Computed values

Compound  Space group  System  Method  Excitation energy of the lowest bright exciton (using the HSE06 band gap) [eV]
cesium selenocyanate (CsSeCN)  P4/nmm, tetragonal  gap: HSE06  the Bethe-Salpeter equation (on r2SCAN's bands, from HSE06's gap)  3.91
lanthanum oxytelluride (La₂O₂Te)  I4/mmm, tetragonal  gap: HSE06  the Bethe-Salpeter equation (on r2SCAN's bands, from HSE06's gap)  2.76